DFT results

Pt4NiGa (Cmmm), (010) surface, 11.1 Å film by GGA-PBEsol → work function 5.66 eV
BiGdPd, (110)-oriented film, thickness ≈ 12 Å, La substituted for the outermost Gd by HSE12s (remark: doubtful: this k-mesh is coarse for a metal) → work function 3.16 eV
Ca3Si4Zn2 (C2/m), (010) surface, 8.2 Å thick film by DFT-LDA → work function 3.72 eV
CoCuO3 (R-3), (11-20) surface, 7.2 Å thick film by r²SCAN (remark: doubtful: the cell isn't fully relaxed) → work function 6.28 eV